[a mean-field microkinetic model on r2SCAN+rVV10//rev-vdW-DF2 (worse than guessing on published processes)] Ir(Me-amd)(CO)2/purge/O3/purge/H2/purge sequence for thermal ALD of Ir on Ir(111), doses: 10 Pa for 2 s then 100 Pa for 10 s then 100 Pa for 10 s, with 5 s purges, Me-amd: N,N'-dimethylacetamidinate (remark: this model missed its lab check; the model has no sink for the precursor's carbon, so any that stays limits growth; near this end, the cycles swing, perhaps falsely, and their mean is taken): ALD window lower temperature limit, 50–400 °C scan = 125 °C